Simulation summary

| Formula | Space group | System | Theory | Remark | Result | measured |
|---|---|---|---|---|---|---|
| magnesium metagermanate ilmenite | - | - | PBEsol | - | direction-averaged hole mass m_h (harmonic mean) 1.960 mₑ | - |
| tetragonal Au4FeGa2Mn | P4/mmm | - | HSE06 | doubtful: it includes the strain energy of another functional's geometry | ΔH_f -0.16 eV atom⁻¹ | - |
| trigonal C5Nb2Si2Zr | P3m1 | - | r2SCAN | - | V/N 13.1 A^3/atom | - |
| trigonal antimony telluride | P-3m1 | +2% uniaxial strain along [1-100] | HSE06+D3 | - | cell parameter a 4.301 Å; c-axis lattice parameter 10.51 Å; density ρ 6.247 g cm⁻³; average nearest-neighbor distance 3.012 Å; shortest Te–neighbor distance in the first coordination shell 2.977 Å; distance from Te to its farthest first-shell neighbor 3.153 Å | unstrained Sb2Te3 (tetradymite, R-3m): density 6.44 g/cm³ |
| rhombohedral AlLa2NiO6 | R-3 | spins ferromagnetic | r2SCAN | - | magnetization M 0.10 μ_B/atom | - |
| tetragonal Cu3SbSn2 | P4/mmm | - | LAK | doubtful | DOS within ~0.2 eV of E_F 0.389 states/eV per atom | - |
| Sc3Ni2Zn | P4/mmm | - | PBEsol | without LO-TO splitting | top zone-centre optical mode 268 1/cm | - |
| monoclinic C2CdN2S2 | C2/c | - | B3LYP | - | theoretical minimum vertical band gap 3.994 eV | - |
| L12 Fe3Pt | Pm-3m | +1.5% uniaxial strain along [110] | v2-sregTM | - | ⟨v_F⟩ 3.537 10⁵ m/s; degree of spin polarisation around E_F -64.52 %; highest spin magnetic moment among all atomic sites 2.859 μ_B | unstrained Fe3Pt (Cu3Au type, Pm-3m): ordered moment 2.7 μB (for Fe, 4.2 K, atomically ordered) |
| tetragonal PdSc2Zr | P4/mmm | -1% biaxial strain in the (001) plane | PBEsol | - | V/N 19.8 A^3/atom | - |
| tetragonal AgCuIn | I4/mmm | - | SCAN | - | DOS within ~0.2 eV of E_F 0.388 states/eV per atom | - |
| monoclinic STeY | Cm | - | r2SCAN | - | V/N 29.0 A^3/atom | - |
| rhombohedral Eu3HgSTe3 | R3m | - | LDA+U | - | DOS within ~0.2 eV of E_F 0.106 states/eV per atom; degree of spin polarisation around E_F 83.58 %; highest spin magnetic moment among all atomic sites 6.747 μ_B | - |
| rhombohedral Cu2RhSc4Sn | R-3m | - | PET-OMat-S (machine-learned potential) | - | single-crystal elastic constant C44 36.44 GPa; ν (Hill average) 0.330; longitudinal wave velocity of the polycrystalline aggregate 4.774 km/s; transverse sound velocity v_t of the polycrystalline aggregate 2.405 km/s; Debye temperature derived from elastic moduli 303.3 K | - |
| orthorhombic ordered Na2CuP0.5Sb0.5 | Amm2 | - | TASK | - | electron effective mass 0.29 mₑ | - |
| triclinic C14H12Ag2F6N4S4 | P-1 | - | r2SCAN+D3(BJ) | - | ΔH_f -0.37 eV atom⁻¹ | - |